{"compound": "Sr2HfTiO6", "space_group": "No. 87", "system": "(100) facet, film 8.4 angstroms in thickness", "method": "MACE-MPA-0 (machine-learned potential)", "surface energy σ [J/m^2]": 1.07}
{"compound": "rocksalt MgS", "space_group": "No. 225", "system": "As dopant on a S site (As_S), 6.25% As doping", "method": "r²SCAN", "calculated maximum bandgap in the neighbourhood of the Fermi energy [eV]": 2.791, "calculated HOMO-LUMO gap [eV]": 0.000}
{"compound": "KNaSb2O6", "space_group": "R3", "method": "r2SCAN+D3(BJ)", "effective mass of electrons [m_e]": 0.43}
{"compound": "Al6C3N2", "space_group": "No. 166", "system": "Cl dopant on a N site (Cl_N), on 1 of 6 sublattice sites", "method": "WC", "remark": "doubtful: it includes the strain energy of another functional's geometry", "ΔE_sub [eV]": 3.70}
{"compound": "Ga4AsSb3", "space_group": "Cm", "system": "(010) surface, 10.6 Å film", "method": "SevenNet-0 (machine-learned potential)", "surface energy σ [J/m^2]": 0.39}
{"compound": "HfSnS4", "space_group": "No. 74", "system": "(110) facet, film 7.8 angstroms in thickness", "method": "GGA-PBE", "ionization potential [eV]": 6.21}
{"compound": "β-GaS", "system": "nanosheet, 4-layer slab", "method": "PBE0@PBE", "ionization potential [eV]": 6.51, "expt.": "GaS (P63/mmc): ionisation energy = 6.5 eV"}
{"compound": "ordered In0.5Al0.5N", "space_group": "No. 160", "system": "(11-20) facet, film 8.3 angstroms in thickness", "method": "GGA-PBEsol", "E_vac − E_CBM [eV]": 4.36}
{"compound": "BiTeI", "space_group": "No. 156", "system": "nanosheet, 3-layer slab", "method": "LDA", "calculated smallest direct gap [eV]": 0.977, "expt.": "bulk BiTeI (P-3m1): band gap = 0.38 eV"}
{"compound": "ZrGeO4", "space_group": "No. 125", "system": "neutral F at an interstitial site (F_i), 24 atoms/cell", "method": "r²SCAN", "maximum atomic displacement in the host lattice [angstrom]": 0.181}
{"compound": "Ga2AlAs3", "space_group": "No. 44", "system": "(010) facet, film 12.1 angstroms in thickness", "method": "MS2", "remark": "doubtful: it includes the strain energy of another functional's geometry", "surface energy σ [J/m^2]": 0.71}
{"compound": "GePb2", "space_group": "No. 119", "system": "(100) facet, film 9.3 angstroms in thickness", "method": "r²SCAN", "remark": "doubtful: it includes the strain energy of another functional's geometry", "surface energy σ [J/m^2]": 0.23}
{"compound": "NiCuAl2", "space_group": "No. 123", "system": "Ag dopant on a Cu site (Ag_Cu), 25% Ag doping", "method": "LDA", "density of states N(E) averaged over approximately E_F ± 0.4 eV [states/eV per atom]": 0.244}
{"compound": "antimonselite (Sb2Se3)", "method": "rev-vdW-DF2", "lattice constant a [angstrom]": 11.90, "lattice parameter b [angstrom]": 4.020, "lattice constant c [angstrom]": 11.45, "expt.": "a = 11.68 Å (300 K, on the paper's own axes)"}
{"compound": "Mn2Sb", "space_group": "No. 129", "method": "r²SCAN", "remark": "not the ground state", "net magnetic moment μ [μ_B/atom]": 2.19, "expt.": "saturation moment per atom = 0.633 μB"}
{"compound": "Y2HfTiO7", "space_group": "No. 8", "system": "neutral O vacancy (V_O) (site 2 of 5), 33-atom supercell, elemental reference states", "method": "MACE-MPA-0 (machine-learned potential)", "formation energy [eV]": 6.32}
{"compound": "fluorite-type CoSi2", "space_group": "Fm-3m", "system": "Ga substituting for Si, 1 in 16", "method": "r²SCAN", "density of states N(E) averaged over approximately E_F ± 0.4 eV [states/eV per atom]": 0.370}
{"compound": "β-Mn2V2O7", "space_group": "C2/m", "system": "Ti substituting for V, 16.7% Ti", "method": "GGA-PBE", "total magnetization of the cell [μ_B]": 29, "largest on-site spin moment [μ_B]": 4.179}
{"compound": "TiNiGe2", "space_group": "No. 31", "method": "PET-OMat-S (machine-learned potential)", "volume [Å³ per atom]": 15.0}
{"compound": "TiNb2Mo5", "space_group": "No. 8", "system": "-2.4% biaxial strain in the (001) plane, indexed on the ordered cell", "method": "GGA-PBEsol", "density of states N(E) averaged over approximately E_F ± 0.4 eV [states/eV per atom]": 0.701}
{"compound": "TiGeSi", "space_group": "No. 22", "system": "Ga dopant on a Si site (Ga_Si), on 1 of 12 sublattice sites", "method": "r²SCAN", "ΔE_sub [eV]": 0.22}
{"compound": "Fe4CoPt5", "space_group": "No. 123", "system": "(110) facet, film 3.8 angstroms in thickness", "method": "GGA-PBEsol", "average nearest-neighbor distance ⟨d_NN⟩ [angstrom]": 2.531, "slab thickness d between the centres of the outermost atoms [angstrom]": 1.882, "shortest interatomic distance [angstrom]": 2.331}
{"compound": "double perovskite Ba2YNbO6", "system": "(110) facet, film 12.0 angstroms in thickness", "method": "GGA-PBE", "surface energy σ [J/m^2]": 1.16}
{"compound": "LuNaSSe", "space_group": "No. 109", "system": "neutral S on the Se site (S_Se), 32-atom supercell, elemental reference states", "method": "GGA-PBE", "formation energy [eV]": -0.36}